NdBrF2 [R-3m]
functional: r2SCAN+rVV10
remark: 4f levels left out
calculated energy gap: 5.51 eV

IrK₃O₃ [P6₃/mmc, no. 194]
functional: HSE06 hybrid DFT
calculated energy gap: 2.52 eV

Au₂BaPt₃ [P6/mmm, no. 191]
functional: HSE06 hybrid DFT
calculated energy gap: 0.00 eV

Br₆ReTl [C2/c, no. 15]
functional: r2SCAN+rVV10
calculated energy gap: 0.00 eV